Simulation summary

crystal & method & VBO (film − the substrate) [eV] & CBO (film − the substrate) [eV] \\
\hline
rhombohedral RbYS$_{2}$ (0001) on a cubic BaTe (100) substrate & r2SCAN+rVV10 with HSE06 band edges & 1.57 & 2.75 \\
cubic CuBr (110) on an orthorhombic YScO$_{3}$ (001) substrate & r2SCAN+rVV10 with HSE06 band edges & 1.58 & -2.53 \\
orthorhombic BaCl$_{2}$ (001) on an orthorhombic SrCaGe (001) substrate, coincidence cell 2 & r2SCAN+rVV10 with HSE06 band edges & -4.72 & 0.675 \\
F-43m ZnTe(110) on Fm-3m PbS(110), fit 3 & r2SCAN+rVV10 with HSE06 band edges & -0.0210 & 1.57 \\